At the r2SCAN level, tetragonal Ti₃WMn₂ (P4/mmm) shows an elastic constant (C11) of 153 GPa, an elastic constant (C12) of 74.9 GPa, an elastic constant (C13) of 74.0 GPa, an elastic constant (C33) of 196 GPa, an elastic constant (C44) of 52.4 GPa and an elastic constant (C66) of 73.2 GPa. At the r2SCAN level, Zr3ZnAl (Cmcm) shows an elastic constant (C11) of 159 GPa, an elastic constant (C12) of 101 GPa, an elastic constant (C13) of 65.3 GPa, an elastic constant (C22) of 117 GPa, an elastic constant (C23) of 101 GPa and an elastic constant (C33) of 158 GPa. According to r2SCAN, hexagonal CaCu₄Ga (P6̄m2) has an elastic constant (C11) of 140 GPa, an elastic constant (C12) of 62.6 GPa, an elastic constant (C13) of 80.2 GPa, an elastic constant (C33) of 182 GPa and an elastic constant (C44) of 48.2 GPa. According to r2SCAN, Y2Ga5 (C2/m) has an elastic constant (C44) of 64.3 GPa, an elastic constant (C55) of 60.5 GPa, an elastic constant (C66) of 52.3 GPa, an elastic constant (C15) of 14.5 GPa, an elastic constant (C25) of 0.5 GPa and an elastic constant (C35) of 7.1 GPa.